L21 FeCo2Ge, (110) face, thickness t = 6.0 Å / PBEsol / surface formation energy: 1.9 J/m2
FePd3 (No. 47), (110) face, thickness t = 4.5 Å / PBE / surface formation energy: 1.4 J/m2
In3Sr (No. 194), (0001) face, thickness t = 7.5 Å / WC (remark: doubtful: it includes the strain energy of another functional's geometry) / surface formation energy: 0.6 J/m2
MgCuAs (No. 129), (001) face, thickness t = 19.0 Å / SevenNet-l3i5 (machine-learned potential) / surface formation energy: 0.5 J/m2
ordered Hf0.5Zr0.5N (No. 187), (11-20) face, thickness t = 9.4 Å / PBE (remark: doubtful: it includes the strain energy of another functional's geometry) / surface formation energy: 2.6 J/m2
CaSb2 (No. 11), (010) face, thickness t = 8.6 Å / WC (remark: doubtful) / surface formation energy: 0.6 J/m2
CdTaVO6 (No. 8), (010) face, thickness t = 5.5 Å / PBEsol / surface formation energy: 0.8 J/m2
TaW3 (No. 166), (0001) face, thickness t = 5.6 Å / LDA (remark: doubtful: it includes the strain energy of another functional's geometry) / surface formation energy: 4.0 J/m2